At the r²SCAN level, CaCo$_{2}$Si$_{2}$ (I4/mmm) (remark: not checked against measurements) shows an aa component of the squared intraband plasma frequency, (ħω_p,aa)² of 13.6 eV² and a ħ²ω_p² (Drude, E ∥ c) of 23.8 eV².

According to LDA on r²SCAN geometries, glide on (110) with slip vector 1/2[1$\bar{1}$0] in InP (F$\bar{4}$3m) (remark: not checked against measurements) has a γ$_{us}$ (normal relaxation only) of 1178 mJ/m².

According to RPBE//r²SCAN+rVV10, the reaction OH(surface) + HBr(g) → Br(surface) + H2O(g) on hydroxylated monoclinic HfO2(001), with 7.6 bridging OH per nm², after replacing 0.9 OH per nm² by Br (1.05 nm² cell) (remark: not checked against measurements) has a mean ΔE$_{rxn}$ from zero up to this coverage of -0.23 eV.

At the r²SCAN-D4//ωB97X-D3(BJ) level, the gas-phase dissociative ionization e⁻ + S(O)H2 → S(O)H + H⁺ + 2 e⁻ (remark: not checked against measurements) shows a thermochemical reaction threshold ΔE(0 K) of 15.90 eV.

According to rev-vdW-DF2, 1H-NbS$_{2}$ monolayer, free-standing, with one top-side S point vacancy and one Cs atom (adsorption from the upper side, relaxed) has an electrons lost by Cs according to Bader charge analysis of 0.87 e, a Cs magnetic moment (Hirshfeld) of 0.00 μB, a total magnetic moment of 0 μB, a shortest Cs–S distance d$_{min}$ of 3.79 Å and a shortest Cs–Nb distance d$_{min}$ of 4.23 Å.

At the r²SCAN level, a Ga atom (bonded to 4 O; 3.93 Å from the defect) at an O vacancy holding one H (charge +1; as H on metal; the missing O was bonded to 2 In and 1 Ga; nearest metals Ga at 1.6 Å, In at 2.2 Å, In at 2.6 Å, In at 3.2 Å and In at 3.6 Å) in amorphous In-Ga-Zn oxide (In:Ga:Zn = 3:1:1) (remark: not checked against measurements; a learned potential made the glass; without the cell's charged background, about 0.2 eV higher per unit of positive charge; with the core hole its sign may differ) shows an initial-state chemical shift of the Ga 1s binding energy from its mean in the defect-free film of -0.01 eV and a change in the atom's initial-state Ga 1s binding energy on introducing the defect of 0.09 eV.

At the r²SCAN level, the (F$_{\mathrm{i}}$–H$_{\mathrm{i}}$) defect complex in bixbyite In$_{2}$O$_{3}$ (in the q = 0 charge state) shows a Bader atomic charge at a single O site (distance to defect centre: 3.7 Å) of -1.29 e, a Bader atomic charge at a single O site (distance to defect centre: 3.9 Å) of -1.27 e, a Bader atomic charge at a single In site (distance to defect centre: 4.0 Å) of 1.97 e, a Bader atomic charge at a single In site (distance to defect centre: 4.1 Å) of 1.92 e, a Bader atomic charge at a single O site (distance to defect centre: 4.9 Å) of -1.28 e and a Bader atomic charge at a single In site (distance to defect centre: 5.9 Å) of 1.94 e.

At the ωB97M-V/SMD//B3LYP-D4 level, the second transition state in the aqueous cleavage of the Si-O bond of Si(OH)3-OSO2OH (a cluster model of SiO2 in sulfuric acid) by water (3 further explicit waters, in pure water, associative path; at this point: Si-O breaks and H transfer) shows a Si-O Wiberg bond order (bond to the leaving group) of 0.37, an intrinsic atomic orbital (IAO) charge on the Si center of 1.89 e and an IAO-derived partial atomic charge on the O being displaced of -0.95 e.

At the PBE0-D3(BJ)//ωB97X-D3(BJ) level, electron-attachment-induced fragmentation of gaseous V(NH$_{2}$) into NH$_{2}$⁻ and a neutral vanadium atom (remark: not checked against measurements; a ground state's spin is unsure) shows a thermochemical reaction threshold ΔE(0 K) of 3.25 eV.

At the TASK level, Pt2Al3 (P-3m1) (remark: not checked against measurements) shows a product of bulk resistivity and electron mean free path for current along a, with constant mean free path of 14.4 ×10⁻¹⁶ Ω m², a resistivity–mean free path product for transport along c, constant-λ approximation of 29.8 ×10⁻¹⁶ Ω m² and a ρλ averaged over directions at constant λ of 17.4 ×10⁻¹⁶ Ω m².

At the ωB97M-V//r²SCAN+rVV10 level, the reaction Sr* + F* + Zn(C2H5)2(g) → Sr(C2H5)* + ZnF(C2H5)(g) at a top Sr atom (originally bonded to 7 F) on SrF$_{2}$(111) (1.29 nm² supercell) (remark: not checked against measurements) shows a ΔE$_{rxn}$ for the ligand-uptake step of 1.99 eV.

At the harmonic transition-state theory on optB88-vdW//rev-vdW-DF2 level, the reaction Ru(PhEt)(chd)* → Ru(chd)* + PhEt* on Ru(0001) precovered with 5.0 H per nm² (1.59 nm² cell, PhEt: ethylbenzene, chd: 1,3-cyclohexadiene) (remark: the same calculation in rev-vdW-DF2 missed its lab check on clean surfaces' barriers; the search may have missed a lower arrangement of the layer; the path may rise further; only an estimate, as no saddle converged; may be too fast, as any rise to the separated fragments isn't counted) shows a log10 k$_{f}$(200 °C) in s⁻¹ of 3.3, a log10 k$_{f}$(300 °C) in s⁻¹ of 4.9 and a log10 k$_{f}$(400 °C) in s⁻¹ of 6.0.

According to optB88-vdW//r²SCAN+rVV10, the reaction Mo(CO)6 → Mo(CO)5* + CO on Si(100)-(2×1), with one OH and one H on each dimer, and every OH on the same side of the row (1.18 nm² cell) (remark: r2SCAN+rVV10 missed its lab check on barriers) has a ΔE‡ (from the adsorbed state) of 1.29 eV and an energy of the transition state with respect to the separated reactants of 0.68 eV.

According to r²SCAN+rVV10, Ca-V co-doped h-BN-like AlN (16.7% Ca, 8.33% V of cation sites), constrained to be planar (stress-free, Al$_{36}$Ca$_{8}$V$_{4}$N$_{48}$ SQS supercell, one configuration) has an effective coordination of Al atoms of 4.4, an average length of bonds to Al of 1.964 Å, an effective coordination of Ca atoms of 4.9, an average length of bonds to Ca of 2.221 Å, an effective coordination of V atoms of 4.0 and an average length of bonds to V of 1.886 Å.

At the r²SCAN level, In at the Σ3 (111)[1-10] symmetric tilt grain boundary in bcc Mo (one solute atom per 0.69 nm²) (remark: this method missed its lab check) shows a solute segregation energy to the lowest-energy site from a substitutional site in bulk Mo (negative if bound) of -1.17 eV.

At the PBEsol on HSE06 geometries level, interstitial H in wurtzite AlN (P63mc) (charge 0, spin 1/2, about C3v symmetry, nucleus: H with 3 Al at 1.97 Å and 3 N at 2.10 to 2.11 Å, part of the defect and with the most spin) (remark: this charge is never the stable one) shows a ¹H isotropic hyperfine coupling constant of 1005 MHz, a ¹H anisotropic hyperfine constant b (A∥ = a + 2b) of -0.12 MHz and a Voronoi atomic spin population ρ of 0.487 electrons.

According to GGA-PBEsol, wurtzite-structure AlN with 33.3% of its cation sites occupied by Gd ((0001) film, +1% biaxial strain, one Al$_{32}$Gd$_{16}$N$_{48}$ SQS, lowest-barrier unconstrained switching path found, 48 f.u.) (remark: not checked against measurements) has a ferroelectric switching barrier of 32.0 meV per formula unit.

According to r²SCAN+rVV10, tetragonal (P42/nmc) ZrO2 with Ce on 6.25% of the cation sites (clamped to the polar phase's (001) plane at 0% biaxial strain, in its own lowest orientation, one quasi-random Zr30Ce2O64 cell) has a mean net Bader charge of Ce of 2.42 e, a mean net Bader charge of Zr of 2.69 e and a mean net Bader charge of O of -1.34 e.

According to r²SCAN+rVV10+SOC, P_S point defect in unsupported puckered 2D GeS (remark: such values missed their lab check) has a (0/+1) charge transition level above the VBM of -0.14 eV, a (0/+1) charge transition level below the CBM of 2.10 eV, a (+1/0) transition level referenced to vacuum of -5.48 eV, a (−1/0) charge transition level above the VBM of 0.83 eV, a (−1/0) charge transition level below the CBM of 1.13 eV and a (0/-1) transition level referenced to vacuum of -4.51 eV.

According to B2GP-PLYP-D3(BJ)//ωB97X-D3(BJ), the gas-phase ion-pair formation e⁻ + CoCp(CO) → Co(CO)⁺ + Cp⁻ + e⁻ (remark: not checked against measurements) has a thermochemical reaction threshold ΔE(0 K) of 8.89 eV.

At the transition-state theory on r²SCAN+rVV10 level, the reaction Si-H + H2O → Si-OH + H2 of one molecule with one Si-H bond in a-Si:H (10% H, H$_{12}$Si$_{108}$ cell) (at one 1.5 Å bond picked for a low product, with the attacked Si bonded to 1 H and 3 Si, and the leaving H to 1 Si) (remark: not checked against measurements; a learned potential made the glass; some cells of the glass have a lower form; no tunnelling or back reaction) shows a base-10 logarithm of the per-bond reaction rate in s⁻¹ under equilibrium with the gas phase (p = 1 bar, T = 400 °C) of -3.2 and a base-10 logarithm of the per-bond reaction rate in s⁻¹ under equilibrium with the gas phase (p = 1 bar, T = 900 °C) of 0.7.

At the RPBE on r²SCAN geometries level, Cu migration by the vacancy mechanism in Mo2C (Pbcn) (on Mo's site, paired with a vacancy of Mo, axes a < c < b) (remark: the same calculation in r2SCAN missed its lab check) shows an activation energy of diffusion at a fixed vacancy concentration of 2.47 eV.

At the r²SCAN+rVV10 level, the (0001) surface of β-Si$_{3}$N$_{4}$ carrying 6.0 fluorine atoms and 6.0 NH groups per nm², following HF adsorption to a coverage of 4.0 nm⁻² (1.50 nm² supercell) (remark: a rebuilt layer, which a real surface needn't reach) shows a mean net atomic charge (Bader) of added F with 1 Si neighbours of -0.88 e and an average F–Si bond length of added F bonded to 1 Si of 1.589 Å.

According to r²SCAN+SOC + Boltzmann transport with a constant relaxation time, Sc$_{3}$GaC (Pm$\bar{3}$m) (r2SCAN-optimized geometry) (remark: the same calculation in r2SCAN missed its lab check on Hall coefficients for a constant mean free path; its Fermi surface is small, so slight doping could change this greatly) has a low-field Hall coefficient R$_{0}$ at T = 295 K of -224 ×10⁻¹⁰ m³/C.

At the ωB97M-V/SMD//B3LYP-D4 with no outer waters level, [V(H$_{2}$O)$_{6}$]³⁺ + NH$_{3}$ ⇌ [V(NH$_{3}$)(H$_{2}$O)$_{5}$]³⁺ + H$_{2}$O in water (remark: this method missed its lab check; the method's mean absolute error on like measurements is 8.1 log units) shows a log₁₀ K$_{bind}$ (25 °C) of 5.9 and a standard Gibbs free energy change for the reaction at 25 °C of -33.4 kJ mol⁻¹.

At the RPBE//r²SCAN+rVV10 level, the reaction AlMe2(OiPr) → AlMe2* + OiPr* (AlMe2(OiPr) = isopropoxodimethylaluminium) on Cu (111), bare (surface cell area 0.88 nm²) (remark: r2SCAN+rVV10 missed its lab check on barriers) shows a ΔE‡ (from the adsorbed state) of 0.95 eV and an energy of the transition state with respect to the separated reactants of 1.31 eV.

According to r²SCAN+rVV10, the reaction Be (adatom) + Ga (top layer) → Be (top layer) + Ga (adatom) (an adatom's exchange into the top layer) on clean GaN(11$\bar{2}$0) surface (1.14 nm² supercell) (remark: not checked against measurements) has an activation energy E$_{a}$ of 0.75 eV and a ΔE‡_rev of 2.57 eV.

At the transition-state theory with Eckart tunneling on PBE0-D3(BJ)//ωB97X-D3(BJ) (ωB97X-V for some structures) level, the gas-phase oxidative addition MoCp(CO)(NO) + CH3CH2I → Mo(C2H5)CpI(CO)(NO) (remark: the same calculation in ωB97M-V missed its lab check on rates; may be far slower at low pressure; backside and radical paths weren't searched) shows a base-10 logarithm of the limiting high-pressure rate constant k$_{∞}$ in cm³ molecule⁻¹ s⁻¹ at 100 °C of -15.3, a base-10 logarithm of the limiting high-pressure rate constant k$_{∞}$ in cm³ molecule⁻¹ s⁻¹ at 200 °C of -15.4, a base-10 logarithm of the limiting high-pressure rate constant k$_{∞}$ in cm³ molecule⁻¹ s⁻¹ at 300 °C of -15.4 and a base-10 logarithm of the limiting high-pressure rate constant k$_{∞}$ in cm³ molecule⁻¹ s⁻¹ at 400 °C of -15.4.

According to r²SCAN with semicore states, an O atom (bonded to 2 In and 2 Ga at 1.88 to 2.34 Å) in low-density a-InGaZnO$_{4}$ (ρ = 5.53 g/cm³) (quenched structure 3, no defects) (remark: such values missed their lab check; a learned potential made the glass; the sign means little, as η is near 1) has a NQCC C_Q for ¹⁷O of 1.66 MHz.

According to ωB97M-V without VV10//ωB97X-D3(BJ), gaseous TeOF (name: fluorooxotellurium) (remark: not checked against measurements) has an electronic contribution to the mean static polarizability of 5.93 Å3.

At the HSE level, V_O near the interface of an amorphous Al$_{2}$O$_{3}$ layer on bixbyite In$_{2}$O$_{3}$(001) (layer: amorphous Al$_{2}$O$_{3}$, distance from interface 1: 5.2 Å, bonded atoms: 3 Al) (remark: one site in one model; shallow levels aren't counted; the defect moves or rebonds away from this site; a nearby site is lower; a lower state of another sort isn't counted; a lower structure may be missing) shows a stable charge state with the Fermi level at the valence band maximum of bixbyite In$_{2}$O$_{3}$ of 2 e and a charge state of lowest formation energy with E$_{F}$ at the CBM of In$_{2}$O$_{3}$ in the bixbyite structure of 1 e.

According to ωB97M-V//ωB97X-D3(BJ), the gas-phase ligand exchange Mo(CH2CHCH2)Cp(CO)2 + AlH3 → MoHCp(CO)2 + AlH2(CH2CHCH2) (remark: not checked against measurements) has an enthalpy of reaction at 298 K of 120.6 kJ mol⁻¹, a Gibbs free energy change for the reaction at 100 °C and 1 bar of 101.2 kJ mol⁻¹, a Gibbs free energy change for the reaction at 200 °C and 1 bar of 95.7 kJ mol⁻¹, a Gibbs free energy change for the reaction at 300 °C and 1 bar of 90.2 kJ mol⁻¹ and a Gibbs free energy change for the reaction at 400 °C and 1 bar of 84.7 kJ mol⁻¹.